La2YLuO6 (space group P-6m2)
functional: LDA
remark: doubtful: it includes the strain energy of another functional's geometry
energy of mixing from LaYO3 and LaLuO3 in the P-6m2 structure: 2.012 meV/atom